Computed values

crystal, space group, system, method, remark, me* [mₑ], observed
ordered Sn₀.₅Si₀.₅O₂, #5, -, GGA-PBE, -, 0.65, -
SnSi3O8, C2/m, -, DFT-LDA, -, 0.35, -
Na₂CaSe₂, #72, -, GGA-PBEsol, -, 0.27, -
Mg2CdHgTe4, Cm, -1.5% biaxial strain in the (001) plane, mBJ, -, 0.20, -
cubic gallium phosphide, -, +1.2% biaxial strain in the (001) plane, RPBE+D3, -, 0.10, "GaP (F-43m): electron mass = 0.25 m_e (n-type, cyclotron mass, B along [100], pulsed-field cyclotron resonance)"
magnesium metastannate (MgSnO₃), #29, on the lattice of CdSnO3, vdW-DF2, -, 0.20, -
Al6PAs3Sb2, P3m1, -, r²SCAN, -, 0.17, -
Bi₂InSbS₆, #160, -, r2SCAN+rVV10, -, 0.24, -
Ba2TiSnO6, P4/mmm, -2.4% biaxial strain in the (100) plane, r²SCAN, doubtful, 0.72, -
Hf3ZrO8, P-4m2, +0.8% biaxial strain in the (100) plane, AM05, -, 0.96, -
platinum(II) sulfide (PtS), #84, on the lattice of PdS, GGA-PBE, doubtful: the gap is so narrow that the bands may be inverted, 0.72, -
YSc₄GaN₆, #8, -, r²SCAN, -, 0.30, -
alpha-sodium aluminate, -, -, GGA-PBEsol, -, 0.39, -
Zn₂SbAsO₇, #12, -, GGA-PBEsol, -, 0.26, -
chalcopyrite MgSiP2, I-42d, +1.6% uniaxial strain along [001], GGA-PBE, -, 0.36, -
ordered Hf₀.₅Zr₀.₅GeO₄, #82, "-3% biaxial strain in the (001) plane, other dimensions held", GGA-PBEsol, -, 0.85, -
ordered Cd₀.₅Zn₀.₅Te, #160, +2% biaxial strain in the (0001) plane, GLLB-SC, -, 0.08, -
CsCl-type RbBr, Pm-3m, +1.5% uniaxial strain along [110], GGA-PBEsol, -, 0.31, -
PbCdSe₂, #166, +3% biaxial strain in the (0001) plane, r²SCAN, -, 0.20, -
ordered Sn₀.₂₅Ge₀.₇₅Se, #6, -2.4% uniaxial strain along [010], DFT-LDA, doubtful, 0.38, -
Pb₂ZrSnO₆, #123, -, DFT-LDA, -, 0.27, -
RbKMnF₄, #107, +1.5% biaxial strain in the (100) plane, GGA-PBE, -, 0.52, -
ordered Ga₀.₅Sc₀.₅BN₂, #8, -, GGA-PBEsol, -, 0.80, -
Sr3Ti2ZrO9, P4/mmm, -, GGA-PBE, -, 0.66, -
ZrSn3S8, R-3m, -0.75% biaxial strain in the (0001) plane, r²SCAN, -, 0.45, -
Mg3Zn2CdS3Se3, P31m, +2.4% uniaxial strain along [0001], r2SCAN+D4, -, 0.18, -
Bi₃Sb₃Se₂STe₆, -, 2D form, GGA-PBE, -, 0.10, -
YLuSi2O7, C2, on the lattice of LuInSi2O7, r²SCAN, -, 0.49, -
thallium carbonate (Tl₂CO₃), #193, -, r²SCAN, -, 0.37, -
SnSi4C5, P3m1, -, GFN1-xTB (tight binding), -, 0.75, -
ordered W₀.₅Mo₀.₅S₀.₇₅Se₁.₂₅, #156, +0.75% biaxial strain in the (0001) plane, GFN1-xTB (tight binding), -, 0.91, -
ordered Pb₃Cd₀.₅Zn₀.₅Se₄, #10, -, RPBE, -, 0.22, -